Simulation summary

bare monoclinic-phase HfO₂ (-111) substrate, Cl atom (bonded to Hf, and to 2 Hf of the surface) of intact adsorbed HfCl4, coverage 0.76 per nm² by HSE06 ΔSCF on r2SCAN+rVV10 geometries (remark: not checked against measurements; partly dissociated, with a bond stretched by over 18%) => ΔEB(Cl 2p3/2) relative to Hf-bonded Cl in HfCl₄ gas -2.32 eV
amorphous InGaZnO₄ with a low mass density of 5.53 g cm⁻³, O atom (bonded to 1 In and 3 Zn; 2.82 Å from the defect) at interstitial H (charge +1; as a hydroxyl; nearest metals Zn at 2.4 Å, Zn at 2.4 Å, Zn at 2.4 Å, Ga at 2.4 Å and In at 2.7 Å) by HSE06 on r2SCAN geometries (remark: such values missed their lab check; a learned potential made the glass) => C_Q(¹⁷O) 3.70 MHz
In-Ga-Zn oxide (amorphous, 5:1:6 metal atomic ratio), In atom (bonded to 5 O; 2.04 Å from the defect) at an O vacancy holding one H (charge -1; as H on metal; the missing O was bonded to 1 In and 3 Zn; nearest metals Zn at 1.6 Å, Zn at 1.8 Å, In at 2.0 Å, Zn at 2.2 Å and Zn at 3.1 Å) by DFT (r2SCAN) (remark: such values missed their lab check, which had only other elements; a learned potential made the glass; it may ionize in a larger cell; metals trap two of the electrons, and in HSE06 such forms are almost never as stable as charge +1) => quadrupole coupling constant C_Q of ¹¹⁵In 256 MHz, EFG tensor asymmetry 0.78
bare W(110), reaction Mo(NMe2)4 → C8H23MoN4* + H* (by C-H scission; Mo(NMe2)4 = tetrakis(dimethylamido)molybdenum), 1.13 nm² cell, gas at 10 Pa by transition-state theory on r2SCAN+rVV10 (remark: this method missed its lab check on sticking probabilities; a lower, reacted state exists; other bonds change too; the adsorbed molecule has a nearly broken bond; with estimated vibrations) => log10(r_net / s⁻¹) per site at 150 °C, competing reactions neglected 4.2, log10(r_net / s⁻¹) per site at 250 °C, competing reactions neglected 4.1, log10(r_net / s⁻¹) per site at 350 °C, competing reactions neglected 4.1, log10(r_net / s⁻¹) per site at 450 °C, competing reactions neglected 4.1